| compound | space group | case | method | remark | substitution energy [eV] |
|---|---|---|---|---|---|
| Rb₂Ag₄S₃ | C2/m, monoclinic | Br substituting for S (BrS) (site 3 of 3), 1 of 12 replaced | AM05 | doubtful: it includes the strain energy of another functional's geometry | -0.1 |
| Mg₂Ir₅GaB₂ | P4/mbm, tetragonal | In substituting for Ga (InGa), 1 of 4 replaced | HSE06 | doubtful: it includes the strain energy of another functional's geometry | 1.5 |
| CaMo6Se8 | R-3 | Te substituting for Se (next to 1 Ca and 3 Mo), 1 in 16 | PBEsol | - | 1.0 |
| MgCd₄Hg₃S₈ | P3m1, trigonal | Sb substituting for Hg (SbHg) (site 3 of 3), 1 of 9 replaced | PBEsol | - | 1.3 |
| BaPtBi₃ | P1, triclinic | La substituting for Ba (LaBa), 1 of 6 replaced | PBEsol | - | 0.2 |
| Zn₂PN₃ | Cmc2₁, orthorhombic | Sn substituting for Zn (SnZn), 1 of 12 replaced | MACE-MPA-0+D3(BJ) (machine-learned potential) | - | 2.6 |
| Au₉CuIn₂ | P4/mmm, tetragonal | Hg substituting for Au (HgAu) (site 3 of 4), 1 of 18 replaced | MACE-MPA-0 (machine-learned potential) | - | 0.6 |
| ZrTi₆Sn₄ | C2/m, monoclinic | Sb substituting for Sn (SbSn) (12-fold site), 1 of 12 replaced | HSE06 | - | -0.5 |
| titanium(IV) oxide-II | - | Re substituting for Ti (ReTi), 1 of 8 replaced | PBEsol | - | 5.7 |
| PdNb2Se6 | C2/m | As substituting for Se (site 2 of 3), 1 in 30 | rVV10 | - | 1.2 |
| VPt4 | C2/m | W substituting for V, 1 in 6 | SG4 | doubtful: it includes the strain energy of another functional's geometry | 0.5 |
| Hf₂Ti₂S₅Se₃ | Pm, monoclinic | Te substituting for Se (TeSe) (site 1 of 3), 1 of 6 replaced | PET-OMat-S+D3(BJ) (machine-learned potential) | - | 0.7 |